First-principles data

Crystal  Space group  System  Theory  Remark  Result
4H-SiC  P63mc  arsenic–chlorine complex (As_Si–Cl_C), on the hexagonal C and hexagonal Si sites, net moment 0 μB at charge 0 and 1 μB at charge -1  r²SCAN  a lower electronic state was found; depends on the cell's size; one charge would lose its carrier to a band; such values missed their lab check  relaxation energy (charge 0, from the geometry of charge -1) 0.57 eV; Huang Rhys factor (charge 0, from the geometry of charge -1) 10; effective phonon energy (charge 0, along the 0/-1 configuration coordinate) 52 meV; relaxation energy (charge -1, from the geometry of charge 0) 0.42 eV; Huang Rhys factor (charge -1, from the geometry of charge 0) 8.0; effective phonon energy (charge -1, along the 0/-1 configuration coordinate) 45 meV
wurtzite GaN  -  calcium–phosphorus complex (Ca_Ga–P_N), total magnetic moment 0 μB for q = +3 and 1 μB for q = +2, metastable configuration at q = +2  DD-r2SCAN  it has rearranged away from the named sites; one charge is never the lowest (negative U); the same atoms are lower as another defect; a lower electronic state was found; one vibration describes it poorly; such values missed their lab check  Huang Rhys factor (charge +3, from the geometry of charge +2) 38; effective phonon energy (charge +3, along the +3/+2 configuration coordinate) 42 meV; Huang Rhys factor (charge +2, from the geometry of charge +3) 58; effective phonon energy (charge +2, along the +3/+2 configuration coordinate) 37 meV
Si dangling bond with three N back-bonds and added SH near the Si3N4 interface on the polar faces of GaN  -  1.0 Å deep in a-Si3N4 on N-face GaN (000-1), interface 2  HSE  one site in one model; the site was built around H, so may be tight; a lower structure may be missing; the passivant also bonds to other atoms; a nearby site is lower; a lower state of another sort isn't counted; not checked against measurements  binding energy (positive if bound) relative to a free SH radical (charge 0 before and after) 2.73 eV; binding energy (positive if bound) relative to a free SH radical (Fermi level at the CBM of GaN) 2.73 eV
an extra Rh atom in amorphous MgAl2O4  -  charge +3, Fermi level at mid-gap, mean over cells' lowest sites  DD-PBE0 on r2SCAN geometries  not checked against measurements; a learned potential made the glass  solution energy (against a free Rh atom) -0.89 eV
amorphous oxide of In and Zn in the atomic ratio 1:5  -  O atom (bonded to 4 Zn; 2.07 Å from the defect) at interstitial H (charge +1; as a hydroxyl; nearest metals Zn at 2.4 Å, Zn at 2.5 Å, Zn at 2.5 Å, Zn at 2.6 Å and Zn at 2.6 Å)  HSE06 on r2SCAN geometries  such values missed their lab check; a learned potential made the glass; includes a lasting rearrangement of the glass  quadrupole coupling C_Q of ¹⁷O 2.81 MHz
monoclinic HfO2  P21/c  Ca on Hf's site next to Nb on Hf's site, charge -1, atom: Ca with 7 O at 2.20 to 2.39 Å, part of the defect  r²SCAN  -  Bader charge of Ca (ground state) 1.57 e
wurtzite AlN  P63mc  boron–silicon complex (B_Al–Si_Al), charge +1, C1 symmetry, local vibrational mode: the 2nd highest of 4  r²SCAN  may lie within the host's longitudinal optical band  harmonic wavenumber 922 cm-1; harmonic wavenumber (¹⁰B in place of ¹¹B at the defect's B) 946 cm-1
Y-doped rutile TiO2 with 2 Y replacing Ti and 1 O vacancy per 8 formula units  -  lowest-energy config. found, (110) film strained to match MoO2, s.g. C2, ideal rutile axes a ≤ b  LDA  not checked against measurements; the rutile cell is partly reconstructed; functionals give different space groups; for one orientation of the dopants; the film keeps a shear from its dopants' order  lattice constant a 5.103 Å; lattice constant b 5.103 Å; lattice constant c 2.763 Å
hydroxylated wurtzite ZnO(10-10) with 3.0 terminal OH, 3.0 bridging OH and 3.0 H2O per nm²  -  C atom (in C3H9Si; bonded to 3 H and Si; one of 3 alike) of the adsorbed product of the step O-H* + SiMe3(NMe2) → O-SiMe3* + HNMe2, surface concentration Γ = 0.75 nm⁻²  HSE06 ΔSCF on r2SCAN+rVV10 geometries  its lab check passed, but had no case like this; the product may have lower forms  core-level C 1s binding energy (from the vacuum level of the adsorbate-free surface, calibrated to one measured line) 288.72 eV
zincblende GaAs  F-43m  gallium–vacancy complex (Ga_As–V_As), charge -1, atom: As with 4 Ga at 2.43 to 2.47 Å, 4.0 Å from the defect  r2SCAN ΔSCF  such values missed their lab check; one k-point can split like atoms by about 0.3 eV  core-level As 3d binding-energy shift (relative to the perfect crystal) -0.37 eV; initial-state part of the As 3d shift (relative to the perfect crystal) -0.36 eV; final-state (screening) part of the As 3d shift (relative to the perfect crystal) -0.01 eV
monoclinic Ga2O3  -  magnesium–gallium complex (Mg_Ga–Ga_i), charge +1, spin 1/2, on the Ga site with 6 O at a mean 2.00 Å, about C1 symmetry, nucleus: O with 3 Ga at 1.85 to 1.97 Å, 2.94 Å from the atom with the most spin  DD-PBE0 on HSE06 geometries  this charge is never the stable one  isotropic ¹⁷O hyperfine coupling a -85.9 MHz; axial ¹⁷O hyperfine coupling b (A∥ = a + 2b) -12.7 MHz; quadrupole coupling eQVzz/h of ¹⁷O 5.85 MHz; net spin on the atom (in its Voronoi cell) 0.084 electrons
WO3  P21/c  Ir on W's site  DD-RSH-CAM  -  zero phonon line (hole capture at charge -1) 2.00 eV; relaxation energy (hole capture at charge -1) 0.87 eV; mean phonon energy (hole capture at charge -1) 89 meV; classical barrier to nonradiative capture (hole capture at charge -1) 0.37 eV; emission peak if radiative (hole capture at charge -1) 1.13 eV; emission width at 300 K (hole capture at charge -1) 0.68 eV
zincblende InP  F-43m  copper interstitial, q = +1, defect density 1×10²⁰ cm⁻³, RTA at 300 K, without phonon-carrier scattering  HSE06 (partly with r2SCAN force constants) + T-matrix and Boltzmann transport  the same calculation in r2SCAN missed its lab check on dopants that give free carriers; the defect's scattering is probably a little low; rough, as it relaxed to another structure than r2SCAN's; that move may be an artifact of one k-point  phonon frequency (below which 50% of the heat is carried) 1.2 THz; phonon mean free path (below which 50% of the heat is carried) 260 nm
F-43m phase of BAs with O-for-As substitution at 6.25% of the As positions (doping level 2.3×10²¹ cm⁻³)  -  neutral dopants in a periodic supercell, undoped r2SCAN lattice parameters, C_2v site symmetry, without SOC  TASK on r2SCAN geometries  not checked against measurements; the valence band edge is ill-defined  calculated mean energy of the minority-spin impurity band in the gap (above the valence band edge) 1.43 eV; calculated bottom of the minority-spin impurity band in the gap (above the valence band edge) 1.07 eV; calculated top of the minority-spin impurity band in the gap (above the valence band edge) 1.70 eV; filling of the minority-spin impurity band in the gap 0.0 %; share on O of the minority-spin impurity band in the gap 4 %; share on O's neighbors of the minority-spin impurity band in the gap 41 %
amorphous indium gallium zinc oxide with an atomic ratio of In:Ga:Zn = 1:1:4  -  Ga atom (bonded to 4 O; 3.32 Å from the defect) at an O vacancy with one H 2.1 Å away (charge -1; as H on metal; the missing O was bonded to 1 Ga and 2 Zn; the metals nearest to the vacant site are Ga at 1.5 Å, Zn at 1.6 Å, Zn at 1.9 Å, Ga at 3.3 Å and Zn at 3.4 Å)  r²SCAN  such values missed their lab check; a learned potential made the glass; it may ionize in a larger cell; metals trap two of the electrons, and in HSE06 such forms are almost never as stable as charge +1  quadrupole coupling C_Q of ⁷¹Ga -9.5 MHz; field-gradient asymmetry η 0.60
water attack that cleaves the Ge–N bond of the oxidized germanium nitride surface model GeF3-NHGe(OH)3 in an aqueous medium  -  extra explicit H2O: 3, medium: pure water, mechanism: associative  r2SCAN-D4/SMD//B3LYP-D4  this method missed its lab check; the change with temperature is unreliable  log10 of the Eyring rate per bond in s⁻¹ (80 °C, in pure water) 6.4; log10 of the Eyring rate per bond in s⁻¹ (160 °C, in pure water) 7.7
5-layer WSe2 with AbA BcB AbA BcB CaC stacking  -  stacking listed bottom to top, anions in uppercase  optB86b-vdW  not checked against measurements; sensitive to the choice of valence shells  interlayer binding energy (per interface) 24.83 meV/Å²
gaseous SbClBr2  -  name: dibromochloroantimony  binary-encounter-Bethe (BEB) theory on G0W0 levels//ωB97X-D3(BJ)  not checked against measurements  total electron-impact ionization cross section at 100 eV 15.2 Å²; total electron-impact ionization cross section at 200 eV 11.2 Å²; total electron-impact ionization cross section at 500 eV 6.22 Å²; total electron-impact ionization cross section at 1000 eV 3.68 Å²
InGaZnO4 (amorphous, low density, 5.53 g/cm³)  -  O atom (neighbours Ga at 1.77 Å (which has 3 O), In at 2.18 Å (5 O), In at 2.21 Å (5 O); 2.66 Å from the defect) at an O vacancy (charge +2; the missing O was bonded to 1 In, 1 Ga and 2 Zn; nearest metals Ga at 2.4 Å, In at 2.5 Å, Zn at 2.5 Å, Zn at 2.8 Å and Ga at 3.2 Å)  r2SCAN with half a core hole  such values missed their lab check; a learned potential made the glass  shift of the onset of the O K-edge absorption (relative to the same atom without the defect) -0.45 eV; shift of the centroid of the O K-edge absorption (relative to the same atom without the defect) -0.28 eV
amorphous indium gallium zinc oxide with an atomic ratio of In:Ga:Zn = 2:3:1  -  In atom (bonded to 6 O; 3.45 Å from the defect) at an O vacancy with one H 2.6 Å away (charge -1; as H on metal; the missing O was bonded to 3 In; the metals nearest to the vacant site are In at 1.5 Å, In at 2.0 Å, In at 2.3 Å, Ga at 3.1 Å and Zn at 3.2 Å)  LAK on r2SCAN geometries  such values missed their lab check, which had only other elements; a learned potential made the glass; metals trap two of the electrons, and in HSE06 such forms are almost never as stable as charge +1  quadrupole coupling C_Q of ¹¹⁵In 251 MHz
•In≡P2O dangling bond with an added Cl, near the Al2O3/InP(001) interface with In termination  -  interface 2: InP(001)/Al2O3, lower InP face, cation termination, 0.3 Å into InP  HSE  one site in one model; shallow levels aren't counted; a lower structure may be missing; the passivant also bonds to other atoms  stable charge across the gap of InP 0.00 e
AlH(CH3)2/CoAl(110) adsorption system (Al/Co-terminated, 6.6 CO/nm² preadsorbed)  -  cell cross-section 0.91 nm^2  RPBE//rev-vdW-DF2  the same calculation in rev-vdW-DF2 missed its lab check on clean surfaces  adsorption energy (negative if bound) -0.67 eV
amorphous oxide of In and Zn in the atomic ratio 5:1  -  O atom (neighbours In at 2.07 Å (which has 5 O), In at 2.14 Å (5 O), In at 2.17 Å (6 O), In at 2.64 Å (6 O); 2.57 Å from the defect) at an O vacancy with one H 2.8 Å away (charge -1; as H on metal; the missing O was bonded to 3 In; the metals nearest to the vacant site are In at 1.5 Å, In at 1.9 Å, In at 2.3 Å, In at 2.8 Å and In at 3.4 Å)  r²SCAN  such values missed their lab check; a learned potential made the glass; metals trap two of the electrons, and in HSE06 such forms are almost never as stable as charge +1  quadrupole coupling C_Q of ¹⁷O 4.42 MHz; field-gradient asymmetry η 0.83
HfSiO4  I41/amd  Mn on Hf's site, charge 0, spin 3/2, about C2v symmetry, nucleus: O with 1 Si at 1.64 Å, 1 Mn at 1.91 Å and 1 Hf at 2.19 Å, 1.91 Å from the atom with the most spin, mean of 2 alike  r2SCAN on HSE06 geometries  in a test radical the isotropic part was over 25% off the all-electron value  isotropic ¹⁷O hyperfine coupling a 0.67 MHz; axial ¹⁷O hyperfine coupling b (A∥ = a + 2b) 3.79 MHz
GeH4 adsorbed on bare Ti(0001)  -  coverage 0.84 per nm², reacted: split into GeH (on Ti) and 3 × H (on Ti), 3 Ge-H bonds opened  r2SCAN+rVV10  this method missed its lab check; the slab's magnetism is unchecked; the slab's magnetism is probably much exaggerated  reactive adsorption energy from the gas (negative if exothermic) -5.26 eV
surface step MoO2I2* + Zn* → MoO2I* + ZnI* on an Mo(110) slab carrying 14.3 preadsorbed Zn atoms per nm²  -  cell cross-section 1.12 nm^2  rev-vdW-DF2  this method missed its lab check on clean surfaces' barriers; an adsorbed state may be short-lived; it may split as it lands; no saddle, as the path falls straight to the products  energy of the proposed path's top above the separately adsorbed reactants 0.02 eV
gas-phase reaction Hf(CH3)2Cp2 + SiCl(OSiH3)3 → Hf(CH3)2CpCl + Si(OSiH3)3(cyclo[CHCHCHCHCH])  -  second reactant: a molecular model of a chloride; surface modeled: silica  transition-state theory with Eckart tunneling on ωB97M-V//ωB97X-D3(BJ)  not checked against measurements  log10 of the reaction probability per collision (100 °C, high-pressure limit) -28.8; log10 of the reaction probability per collision (200 °C, high-pressure limit) -24.4; log10 of the reaction probability per collision (300 °C, high-pressure limit) -21.5; log10 of the reaction probability per collision (400 °C, high-pressure limit) -19.5
Ti–O bond cleavage in Ti(OH)3-OTi(OH)3 (TiO2 cluster model) by acetic acid in aqueous solution  -  3 added explicit waters, c(etchant) = 1 mol/L, via initial addition of the new group to the metal  r2SCAN-D4/SMD//B3LYP-D4  this method missed its lab check; no saddle was found, so a constrained structure stands in for it; includes the metal's uptake of water; the metal may hold too few waters; forms with a further bridge, which can be much lower, were left out  Gibbs energy of the third transition state relative to the separated reactants (Ti-O breaks, 25 °C) 16.6 kJ/mol
m-ZrO2(-111), clean surface  -  ligand transfer O* + Htfac → O-H* + tfac* (tfac = trifluoroacetylacetonate), which hands tfac to a top Zr atom (originally bonded to 6 O), 1.33 nm^2 surface supercell  r2SCAN+rVV10  not checked against measurements; no saddle was found; the barrier from the intact adsorbed state is unknown  activation barrier (from the start of the path) 0.00 eV
gas-phase oxidative addition NbHCp2 + H2 → NbH3Cp2  -  -  PW6B95-D3(BJ)//ωB97X-D3(BJ)  the same calculation in ωB97M-V missed its lab check on transition metals' reaction enthalpies  reaction enthalpy at 298 K -88.7 kJ/mol
gas-phase dissociative ionization e⁻ + La(NH2)(OiPr)2 → La(OiPr)2⁺ + NH2 + 2 e⁻  -  -  r2SCAN-D4//ωB97X-D3(BJ)  not checked against measurements  thermochemical threshold energy at 0 K 8.30 eV
Sn-doped m-Hf0.5Zr0.5O2 (P21/c), 6.25 cat% Sn  -  in-plane lattice fixed to the polar phase's (111) plane at +2% biaxial strain, most stable orientation of this phase, one Hf15Zr15Sn2O64 special quasirandom structure  GGA-PBEsol  not checked against measurements  shortest edge of the pseudocubic cell 4.947 Å; middle edge of the pseudocubic cell 5.113 Å; longest edge of the pseudocubic cell 5.313 Å